Calculated properties

Formula	Symmetry	Case	Functional	Remark	Result
LuLaPS	R3m	-	DFT (r2SCAN)	-	resistivity from phonons at 300 K (in the basal plane) 16.92 μΩ cm; resistivity from phonons at 300 K (along c) 16.59 μΩ cm; electron-phonon coupling constant λ 0.281; electrons' mean free path at 300 K 10.55 nm
CuBa2O2F2	I4/mmm	-	hybrid DFT (HSE06)	-	lowest optical phonon at the zone centre (negative if imaginary) 81.60 cm⁻¹
Cd2Ba2As2O	I4/mmm	with the lattice vectors of Ba2Mg2As2O	hybrid DFT (HSE06)	-	lowest optical phonon at the zone centre (negative if imaginary) 49.98 cm⁻¹
HgHfBr6	R-3	on the lattice of HgHfCl6	r2SCAN0	-	computed band gap 3.53 eV
ScZr2MgN (scandium zirconium magnesium nitride)	P4/mmm	+1.6% (001) biaxial strain	MGGAC	-	density of states within about 0.2 eV of the Fermi level 0.455 states/eV per atom
ordered BCl0.5Br2.5	Pm	external pressure of 2 GPa	HSE06+D3	-	lowest optical phonon at the zone centre (negative if imaginary) 36.97 cm⁻¹
LaAg5F8 (lanthanum silver fluoride)	I-4m2	-	DFT (PBEsol)	-	volume 15.0 Å³/atom
Ti2ZrNi4Sb4 (titanium zirconium nickel antimonide)	I-42m	under +3% shear between [100] and [001]	hybrid DFT (HSE06)	-	mean distance to the nearest neighbour 2.506 Å; shortest distance from Zr to its first shell of neighbours 2.537 Å; longest distance from Zr to its first shell of neighbours 2.570 Å
Cd2Li2K2Se3S	C2	-	PET-MAD-S 1.6 (machine-learned potential)	without LO-TO splitting	highest zone-center phonon 348 cm-1
ZrRuIr6 intermetallic	P4/mmm	-	DFT (r2SCAN)	-	density of states within about 0.2 eV of the Fermi level 0.769 states/eV per atom
ZnO2 (zinc oxide)	Pa-3	-	r2SCAN50	-	volume 9.3 Å³/atom
Cu2GeS2Se	Imm2	-	PET-MAD-S 1.6 (machine-learned potential)	without LO-TO splitting	highest zone-center phonon 361 cm-1
Ti2Ge (titanium germanide)	I4/mmm	-	PET-MAD-S 1.6 (machine-learned potential)	-	volume 15.9 Å³/atom
LaZnSi (lanthanum zinc silicide)	Imma	-	rev-vdW-DF2	doubtful: it includes the strain energy of another functional's geometry	formation energy -0.60 eV/atom
AgCuF6	P312	-	r2SCAN+D4	-	magnetic moment 0.00 μB/atom
Ga5InB2Sb8	R3m	-2% uniaxial deformation along [11-20]	hybrid DFT (HSE06)	-	energy relative to the unstrained cell 2.838 meV/atom; uniaxial stress, positive in tension -1.800 GPa